Calculated properties

an isolated pair of neutral Al and Tc atoms, lowest electronic state found, head-on collision, by centre-of-mass energy / scalar-relativistic LDA (remark: not checked against measurements) / turning-point distance for a collision energy of 1 eV: 1.700 Å / turning-point distance for a collision energy of 3 eV: 1.621 Å / turning-point distance for a collision energy of 10 eV: 1.459 Å / turning-point distance for a collision energy of 30 eV: 1.246 Å / turning-point distance for a collision energy of 100 eV: 0.988 Å / turning-point distance for a collision energy of 300 eV: 0.743 Å
amorphous InGaZnO₄ surface with an OH density of 6.9 nm⁻², reaction HfCl4 → HfCl4* (between the inhibitors) at a full inhibitor layer of (dimethylamino)trimethylsilane (bound by SiMe3(NMe2) + H* → SiC3H9* + C2H7N; 3.4 per nm²), less one molecule per cell,, lateral cell area 1.16 nm², under 10 Pa of gas / transition-state theory on HSE06-D3(BJ)//r2SCAN+rVV10 (remark: not checked against measurements; from a constrained structure, not a true saddle; one patch of a glass that a learned potential made; the slab has a lower form; the top may be a constrained point on the way into the layer; with estimated vibrations) / log10(r_net / s⁻¹) per site at 150 °C, competing reactions neglected: 2.9 / log10(r_net / s⁻¹) per site at 250 °C, competing reactions neglected: 2.2 / log10(r_net / s⁻¹) per site at 350 °C, competing reactions neglected: 1.8
gaseous n-C5H12⁺, doublet, cation of: pentane / ωB97X-D3(BJ) / C-H bond length (min.): 1.098 Å / longest C–H bond distance: 1.129 Å / shortest bond distance r(C–C): 1.480 Å / length of the longest carbon–carbon bond: 1.828 Å
the reaction Ru(cod)(CO)3(g) + 1/9 (CH3)3CNH2(g) → Ru(s) + 59/18 CH3CCH(g) + 3/2 CO2(g) + 1/9 HCN(g), cod: 1,5-cyclooctadiene / ωB97M(2) with measured sublimation enthalpies (remark: the same calculation in ωB97M-V missed its lab check) / ΔHr at 298 K: 4.92 eV
gas-phase dissociative ionization e⁻ + TeMe(CF3) → TeMe⁺ + CF3 + 2 e⁻ / B2GP-PLYP-D3(BJ)//ωB97X-D3(BJ) (remark: not checked against measurements) / thermochemical threshold at 0 K: 10.46 eV
aqueous conversion of [Sn(C3H4N2)(H2O)3]²⁺ (distorted seesaw, singlet, ligand bound by 1 ring N, protonated at ring N) to [Sn(C3H4N2)(H2O)2]²⁺ (trigonal pyramidal, singlet, ligand bound by 1 ring N, protonated at ring N), balanced by liquid water; ligand, in any protonation state: pyrazole / ωB97M-V/SMD//B3LYP-D4 with no outer waters (remark: not checked against measurements) / ΔG°(25 °C): 13.1 kJ/mol
zinc-blende GaN co-doped with 2.08% Mg on the cation sublattice and 2.08% O on the anion sublattice, fully relaxed, single Ga₄₇MgN₄₇O SQS / PBEsol (remark: not checked against measurements) / energy above the wurtzite phase: 13.2 meV per formula unit
OH⁻-induced Si–N scission of Si(OSiH₃)(NH₂)₂-NHSiH₃ (SiON cluster model) in water, 3 additional explicit H₂O, etchant at 1 mol L⁻¹, associative reaction path / ωB97M-V/C-PCM//B3LYP-D4 (remark: this method missed its lab check; ωB97M-V's Si-N barriers are far below those from measured etch rates) / ΔG‡ at 25 °C (maximum rise in G from the reactants or any prior minimum): 62.5 kJ/mol / lg(k/s⁻¹) per bond from Eyring theory at 25 °C and c(etchant) = 1 mol/L: 1.8
Σ3 (111)[1-10] symmetric tilt grain boundary in diamond-cubic C / PBEsol (remark: from thin grains and few k-points, so it can be tenths of an eV off) / highest occupied state energy referenced to the bulk valence-band maximum: 0.05 eV / lowest unoccupied level relative to the bulk conduction band minimum: 0.25 eV
H₂O on bare beta-Si₃N₄(0001), associative (non-dissociative) adsorption at 0.67 nm⁻² / r2SCAN+rVV10 (remark: not checked against measurements; the search probably missed a loosely bound state; the surface is metastable, as it has a lower form; at best metastable, as a reacted form is lower in r2SCAN+rVV10) / adsorption energy (negative if bound): 1.15 eV
Zn(C₂H₅)* → Zn* + C₂H₅* on Co(0001) / harmonic transition-state theory on RPBE//rev-vdW-DF2 / log10(kf/s⁻¹) at 200 °C: -1.4 / log10(kf/s⁻¹) at 300 °C: 0.9 / log10(kf/s⁻¹) at 400 °C: 2.5 / log10 of the reverse rate constant in s⁻¹ at 300 °C, per site at unit coverages: 7.1
dissociative electron ionisation of an isolated Zr(O)H molecule giving neutral ZrO, H⁺ and 2 outgoing electrons / PBE0-D3(BJ)//ωB97X-D3(BJ) (remark: not checked against measurements; a ground state's spin is unsure) / thermochemical threshold at 0 K: 16.40 eV